Computed values

With DFT-r2SCAN, we obtain for AlAsTe in Pca2_1, No. 29 a max. phonon frequency of 327 cm-1, an ω_LO,max at Γ of 327 cm-1, a mean phonon frequency of 174 cm-1, a Θ_D from the first moment of the phonon DOS of 333 K, a largest gap in the phonon spectrum of 60 cm-1 and a vibrational energy at 0 K of 32.3 meV/atom.
Calculations on Cs2SnSe3 in C2/m with r2SCAN+rVV10 yield a max. phonon frequency of 283 cm-1, an ω_LO,max at Γ of 283 cm-1, a mean phonon frequency of 99 cm-1, a Θ_D from the first moment of the phonon DOS of 190 K, a largest gap in the phonon spectrum of 47 cm-1 and a vibrational energy at 0 K of 18.4 meV/atom.
With r2SCAN+rVV10, we obtain for Sn2SeS in P2_1/m, No. 11 a max. phonon frequency of 270 cm-1, an ω_LO,max at Γ of 270 cm-1, a mean phonon frequency of 128 cm-1, a Θ_D from the first moment of the phonon DOS of 245 K, a largest gap in the phonon spectrum of 14 cm-1 and a vibrational energy at 0 K of 23.8 meV/atom.
With r2SCAN+rVV10, we obtain for β-CsBiS2 a max. phonon frequency of 326 cm-1, an ω_LO,max at Γ of 326 cm-1, a mean phonon frequency of 127 cm-1, a Θ_D from the first moment of the phonon DOS of 243 K, a largest gap in the phonon spectrum of 19 cm-1 and a vibrational energy at 0 K of 23.6 meV/atom.
Calculations on TaVO4 in P2/c, No. 13 with r2SCAN+U yield a max. phonon frequency of 839 cm-1, a mean phonon frequency of 386 cm-1, a Θ_D from the first moment of the phonon DOS of 740 K, a largest gap in the phonon spectrum of 0 cm-1, a vibrational energy at 0 K of 71.7 meV/atom and a c_v at 298 K of 0.375 J g⁻¹ K⁻¹.
Calculations on LiHgPS4 in I-4, No. 82 with DFT-r2SCAN yield a max. phonon frequency of 578 cm-1, an ω_LO,max at Γ of 578 cm-1, a mean phonon frequency of 249 cm-1, a Θ_D from the first moment of the phonon DOS of 477 K, a largest gap in the phonon spectrum of 68 cm-1 and a vibrational energy at 0 K of 46.2 meV/atom.
With DFT-r2SCAN, we obtain for Cd2SnGeP4 in I-4, No. 82 a max. phonon frequency of 377 cm-1, an ω_LO,max at Γ of 377 cm-1, a mean phonon frequency of 210 cm-1, a Θ_D from the first moment of the phonon DOS of 403 K, a largest gap in the phonon spectrum of 63 cm-1 and a vibrational energy at 0 K of 39.1 meV/atom.
With r2SCAN+rVV10, we obtain for Na2CdTeS in P3m1, No. 156 a max. phonon frequency of 291 cm-1, an ω_LO,max at Γ of 291 cm-1, a mean phonon frequency of 140 cm-1, a Θ_D from the first moment of the phonon DOS of 269 K, a largest gap in the phonon spectrum of 6 cm-1 and a vibrational energy at 0 K of 26.1 meV/atom.
Calculations on La4Al3O10 in I4/mmm with DFT-r2SCAN (remark: has imaginary modes; may be too low, without LO-TO splitting) yield a max. phonon frequency of 782 cm-1.
Calculations on HgZnS2 in Pmn2_1, No. 31 with DFT-r2SCAN yield a max. phonon frequency of 326 cm-1 and an ω_LO,max at Γ of 326 cm-1.
Calculations on SrAl2GeO6 in C2/c, No. 15 with DFT-r2SCAN yield a max. phonon frequency of 958 cm-1, an ω_LO,max at Γ of 958 cm-1, a mean phonon frequency of 425 cm-1, a Θ_D from the first moment of the phonon DOS of 816 K, a largest gap in the phonon spectrum of 94 cm-1 and a vibrational energy at 0 K of 79.1 meV/atom.
With DFT-r2SCAN, we obtain for SnTa3S6 in P63/mcm a max. phonon frequency of 379 cm-1, a mean phonon frequency of 233 cm-1, a Θ_D from the first moment of the phonon DOS of 448 K, a largest gap in the phonon spectrum of 111 cm-1, a vibrational energy at 0 K of 43.4 meV/atom and a c_v at 298 K of 0.258 J g⁻¹ K⁻¹.